DFT results

r2SCAN run on Mg2(PO4)(OH) (Pnma) finished: 1s orbital population per H atom (occupied states) = 0.3, band center ε_1s − E_VBM of occupied H states = -4.82 eV, 3p orbital population per P atom (occupied states) = 1.0, band center ε_3p − E_VBM of occupied P states = -4.79 eV, 2p orbital population per O atom (occupied states) = 5.2, band center ε_2p − E_VBM of occupied O states = -2.45 eV
r2SCAN run on Tb3Mn2C6 (P63/m) finished: 5d orbital population per Tb atom (occupied states) = 2.0, mean energy of the filled terbium 5d states measured from the Fermi level = -3.85 eV, 3d orbital population per Mn atom (occupied states) = 5.7, mean energy of the filled manganese 3d states measured from the Fermi level = -2.70 eV, 2p orbital population per C atom (occupied states) = 3.2, mean energy of the filled carbon 2p states measured from the Fermi level = -5.27 eV
r2SCAN+rVV10 run on monoclinic C5H5CuIN3O2 (P21/c) finished: 2p orbital population per N atom (occupied states) = 3.0, band center ε_2p − E_VBM of occupied N states = -7.18 eV, 1s orbital population per H atom (occupied states) = 0.5, band center ε_1s − E_VBM of occupied H states = -7.94 eV, 5p orbital population per I atom (occupied states) = 5.4, band center ε_5p − E_VBM of occupied I states = -3.05 eV
r2SCAN run on monoclinic La3Ir2Sn4 (C2/m) finished: 5d orbital population per La atom (occupied states) = 2.2, mean energy of the filled lanthanum 5d states measured from the Fermi level = -2.19 eV, 4f orbital population per La atom (occupied states) = 0.2, mean energy of the filled lanthanum 4f states measured from the Fermi level = -1.60 eV, 5d orbital population per Ir atom (occupied states) = 8.1, mean energy of the filled iridium 5d states measured from the Fermi level = -2.54 eV